HISS gives an O vacancy with added 2 H near the interface of HfO2 on Si(001) (0.3 Å into the amorphous HfO2 from interface 1, the upper (001) face of Si against HfO2) (remark: one site in one model; the defect moves or rebonds away from this site; a nearby site is lower; not checked against measurements) a passivation energy gain relative to 2 free H atoms (positive = bound), for charge 0 both with and without the added atoms of 4.86 eV and a binding energy (positive if bound) relative to 2 free H atoms (Fermi level at the CBM of Si) of 4.86 eV. HSE06 gives a complex of one oxygen vacancy and 2 additional hydrogen atoms near the boundary between an amorphous Al$_{2}$O$_{3}$ film and bixbyite-phase In$_{2}$O$_{3}$(001) (5.2 Å into the a-Al$_{2}$O$_{3}$ from interface 1) (remark: one site in one model; a nearby site is lower; a lower state of another sort isn't counted; a lower structure may be missing; the passivant doesn't stay bonded at the defect; includes a wider rearrangement of the stack; not checked against measurements) a binding energy (positive if bound) relative to 2 free H atoms (Fermi level at the VBM of bixbyite In2O3) of 11.21 eV and a binding energy (positive if bound) relative to 2 free H atoms (Fermi level at mid-gap of bixbyite In2O3) of 8.61 eV. HSE06 gives near-interfacial V_O defect containing 2 added H atoms, a-Al$_{2}$O$_{3}$ on a-InGa$_{3}$Zn$_{2}$O$_{8}$ (0.3 Å into the a-InGa$_{3}$Zn$_{2}$O$_{8}$ from interface 1) (remark: one site in one model; includes a wider rearrangement of the stack; a lower structure may be missing; not checked against measurements) a passivation energy gain relative to 2 free H atoms (positive = bound), for charge +2 both with and without the added atoms of 4.63 eV and an E$_{b}$ relative to 2 free H atoms (positive if bound), E$_{F}$ at the CBM of a-InGa$_{3}$Zn$_{2}$O$_{8}$ of 4.63 eV. HISS gives V_O–2H complex near the interface of m-HfO$_{2}$(001) on a-SiO$_{2}$ (0.5 Å from interface 2 in m-HfO$_{2}$) (remark: one site in one model; includes a wider rearrangement of the stack; the passivant doesn't stay bonded at the defect; a nearby site is lower; a lower state of another sort isn't counted; not checked against measurements) a binding energy (positive if bound) relative to 2 free H atoms (Fermi level at the VBM of monoclinic HfO2) of 11.49 eV. HSE06 predicts that near-interfacial V_O defect containing 2 added H atoms, a-Al$_{2}$O$_{3}$ on a-InGaZn$_{4}$O$_{7}$ (2.2 Å into the a-InGaZn$_{4}$O$_{7}$ from interface 1) (remark: one site in one model; a lower structure may be missing; not checked against measurements) has a passivation energy gain relative to 2 free H atoms (positive = bound), for charge +2 both with and without the added atoms of 5.96 eV. HISS predicts that near-interfacial V_O defect containing 2 added H atoms, a-Al$_{2}$O$_{3}$ on a-InGaZnO$_{4}$ (1.2 Å into the a-Al$_{2}$O$_{3}$ from interface 1) (remark: one site in one model; includes a wider rearrangement of the stack; not checked against measurements) has a passivation energy gain relative to 2 free H atoms (positive = bound), for charge 0 both with and without the added atoms of 3.56 eV. r2SCAN predicts that near-interfacial V_O defect containing 2 added H atoms, a-HfO$_{2}$ on a-InGaZn$_{4}$O$_{7}$ (1.8 Å into the a-HfO$_{2}$ from interface 1) (remark: one site in one model; the defect moves or rebonds away from this site; a lower structure may be missing; not checked against measurements) has a passivation energy gain relative to 2 free H atoms (positive = bound), for charge +2 both with and without the added atoms of 4.01 eV. HSE06 gives an O vacancy with added 2 H near the interface of orthorhombic Hf0.5Zr0.5O2(100) on amorphous SiO2 (at a depth of 0.3 Å in orthorhombic Hf$_{0.5}$Zr$_{0.5}$O$_{2}$, measured from interface 1) (remark: one site in one model; not checked against measurements) a passivation energy gain relative to 2 free H atoms (positive = bound), for charge +2 both with and without the added atoms of 4.92 eV, a passivation energy gain relative to 2 free H atoms (positive = bound), for charge 0 both with and without the added atoms of 4.86 eV, a passivation energy gain relative to 2 free H atoms (positive = bound), for charge -1 both with and without the added atoms of 4.74 eV, a passivation energy gain relative to 2 free H atoms (positive = bound), for charge -2 both with and without the added atoms of 5.00 eV and a binding energy (positive if bound) relative to 2 free H atoms (Fermi level at the CBM of orthorhombic Hf0.5Zr0.5O2) of 5.00 eV.